formula & space group & case & theory & remark & energy relative to the Pm-3m structure [meV/atom] \\
\hline
orthorhombic SrSnO3 & Pnma & - & WC & doubtful: it includes the strain energy of another functional's geometry & -57.41 \\
Sn & No. 74 & - & PET-OMat-S (machine-learned potential) & - & -46.22 \\
cubic PbZrO3 & No. 221 & started as Pmmm & PBE+rVV10L & doubtful: it includes the strain energy of another functional's geometry & -0.02 \\
As & No. 12 & - & DFT-r2SCAN & doubtful: it includes the strain energy of another functional's geometry & 3.58 \\
PbHfO3 & No. 99 & - & PBE+rVV10L & - & -19.13 \\
PbTiO3 & I4/mcm & - & LDA+U & doubtful: it includes the strain energy of another functional's geometry & -0.83 \\
InWO3 & No. 221 & started as R-3c & LAK & doubtful: it includes the strain energy of another functional's geometry & -0.33 \\
T1-phase NaNbO3 & Cmcm & - & LAK & doubtful: it includes the strain energy of another functional's geometry & -36.61 \\
cubic BaTiO3 & No. 221 & started as Pmmm & DFT (LDA) & - & 0.00 \\
LaAlO3 & I4/mcm & - & DFT-PBEsol & - & -5.17 \\